First-principles data

Task: estimate the r²SCAN+rVV10 result for PdNi4Cu4In3 in P3m1.
Answer: electronic density of states near the Fermi level (within about 0.4 eV) 0.506 states/eV per atom

Q: What does DFT-PBEsol give for Ir4CuNi3 in Pmm2?
A: The electronic density of states near the Fermi level (within about 0.4 eV) is 1.267 states/eV per atom and the energy relative to the Fmm2 ordering is 0.001 meV/atom.

Q: What does DFT (LDA) give for MgAgZn2Se4 in Fmm2?
A: The electronic density of states near the Fermi level (within about 0.4 eV) is 0.490 states/eV per atom.

Q: What does vdW-DF-cx give for CoSnF6 in I4/m (spins ferromagnetic) (remark: doubtful: the run may have ended in a false, metastable or unconverged electronic or spin state)?
A: The electronic density of states near the Fermi level (within about 0.4 eV) is 0.526 states/eV per atom and the spin polarization near EF is -100 %.

Task: estimate the rMS-RPBEl result for PdNi6In3Sn2 in P-3m1.
Answer: electronic density of states near the Fermi level (within about 0.4 eV) 0.522 states/eV per atom

Task: estimate the DFT-PBEsol result for La2P4O8BrCl in I4/mmm.
Answer: electronic density of states near the Fermi level (within about 0.4 eV) 0.080 states/eV per atom

Q: What does WC give for LuAu4 in C2/m?
A: The electronic density of states near the Fermi level (within about 0.4 eV) is 0.250 states/eV per atom.

Q: What does r²SCAN+rVV10 give for V2SSe3 in Pmn21 (+1.5% biaxial strain in the (001) plane) (remark: doubtful: the average over energy may be far from the value at the Fermi level itself, and can even change the other way)?
A: The electronic density of states near the Fermi level (within about 0.4 eV) is 0.498 states/eV per atom.

Task: estimate the MGGAC result for V2CrMo3Mn6 in I4mm (at 6 GPa).
Answer: electronic density of states near the Fermi level (within about 0.4 eV) 0.900 states/eV per atom

Task: estimate the DFT-PBEsol result for TiCr2NbO8 in C222 (at 3 GPa).
Answer: electronic density of states near the Fermi level (within about 0.4 eV) 0.302 states/eV per atom, spin polarization near EF 98.06 % and largest local spin magnetic moment μ_spin 2.343 μ_B

Task: estimate the WC result for MnCr3Pt12 in Im-3m.
Answer: electronic density of states near the Fermi level (within about 0.4 eV) 1.113 states/eV per atom, spin polarization near EF 53.98 % and largest local spin magnetic moment μ_spin 3.755 μ_B

Q: What does AM05 give for Ba2CuNi3P8 in P-4m2 (-3.6% uniaxial strain along [110], other dimensions held)?
A: The electronic density of states near the Fermi level (within about 0.4 eV) is 0.315 states/eV per atom.

Task: estimate the HSEsol result for mu-Ta6Ni7.
Answer: electronic density of states near the Fermi level (within about 0.4 eV) 0.701 states/eV per atom

Task: estimate the SG4 result for Au8AgSn2 in C2/m (-0.5% uniaxial strain along [100]).
Answer: electronic density of states near the Fermi level (within about 0.4 eV) 0.294 states/eV per atom

Q: What does DFT (LDA) give for Zr4PdPt3Ge4 in Pm (remark: doubtful: the average over energy may be far from the value at the Fermi level itself, and can even change the other way)?
A: The electronic density of states near the Fermi level (within about 0.4 eV) is 0.310 states/eV per atom.

Task: estimate the r²SCAN+SOC result for ZrCoSi in Pnma (+3% biaxial strain in the (100) plane).
Answer: electronic density of states near the Fermi level (within about 0.4 eV) 0.703 states/eV per atom

Task: estimate the DFT (LDA) result for TaNb3P4 in P21/m (at 3 GPa).
Answer: electronic density of states near the Fermi level (within about 0.4 eV) 0.575 states/eV per atom

Task: estimate the DFT-r2SCAN result for Hf3ZrFe4 in I4/mmm (I4/mmm order with 50% unlike pairs).
Answer: electronic density of states near the Fermi level (within about 0.4 eV) 0.442 states/eV per atom and energy relative to the P4/mmm ordering 0.637 meV/atom

Q: What does DFT-r2SCAN give for Sc4TiMnCu6 in P-3m1?
A: The electronic density of states near the Fermi level (within about 0.4 eV) is 0.873 states/eV per atom, the spin polarization near EF is -7.28 % and the largest local spin magnetic moment μ_spin is 3.704 μ_B.

Task: estimate the DFT-r2SCAN result for BaAlAsPO8 in P3m1 (+5.4% shear strain between [1-100] and [0001]).
Answer: electronic density of states near the Fermi level (within about 0.4 eV) 0.511 states/eV per atom, E_strain 3.907 meV/atom and shear stress component 1.657 GPa

Q: What does DFT-HSE06 give for Mo4Ru6CoNi in Cm?
A: The electronic density of states near the Fermi level (within about 0.4 eV) is 0.726 states/eV per atom.

Q: What does DFT-PBEsol give for MoCu3S4 in Ima2?
A: The electronic density of states near the Fermi level (within about 0.4 eV) is 0.400 states/eV per atom and the energy relative to the P-43m ordering is 106.6 meV/atom.

Task: estimate the BEEF-vdW result for Sc6PSb5 in C2/m (on the lattice of Sc6PAs5).
Answer: electronic density of states near the Fermi level (within about 0.4 eV) 0.217 states/eV per atom

Task: estimate the r²SCAN+D3(BJ) result for Ca2Cu6P5 in I4/mmm (-2.4% biaxial strain in the (001) plane).
Answer: electronic density of states near the Fermi level (within about 0.4 eV) 0.190 states/eV per atom

Q: What does optPBE-vdW give for Pb4GeSi7 in P3m1 (on the lattice of Sn4GeSi7)?
A: The electronic density of states near the Fermi level (within about 0.4 eV) is 0.276 states/eV per atom.

Q: What does DFT (LDA) give for GeSi9C2 in P3m1?
A: The electronic density of states near the Fermi level (within about 0.4 eV) is 0.129 states/eV per atom.

Task: estimate the DFT-r2SCAN result for Cd7S2Se2Te3 in R-3m.
Answer: electronic density of states near the Fermi level (within about 0.4 eV) 0.201 states/eV per atom

Task: estimate the rev-vdW-DF2 result for Hf4S4Se3Te in P3m1.
Answer: electronic density of states near the Fermi level (within about 0.4 eV) 0.191 states/eV per atom

Q: What does BEEF-vdW give for Fe4Co3PdB4 in Amm2?
A: The electronic density of states near the Fermi level (within about 0.4 eV) is 0.844 states/eV per atom, the spin polarization near EF is -37.03 % and the largest local spin magnetic moment μ_spin is 1.996 μ_B.

Q: What does DFT-HSE06 give for LiNbIrAl in P-42m (-1.6% biaxial strain in the (100) plane)?
A: The electronic density of states near the Fermi level (within about 0.4 eV) is 0.105 states/eV per atom, the E_strain is 6.542 meV/atom and the avg. in-plane stress (+ = tension) is -4.534 GPa.

Task: estimate the DFT-r2SCAN result for B3Al5As3Bi5 in R3m.
Answer: electronic density of states near the Fermi level (within about 0.4 eV) 0.088 states/eV per atom

Q: What does DFT-r2SCAN give for GdY2Zn6Al6 in Fmmm?
A: The electronic density of states near the Fermi level (within about 0.4 eV) is 0.260 states/eV per atom, the spin polarization near EF is -4.10 % and the largest local spin magnetic moment μ_spin is 7.147 μ_B.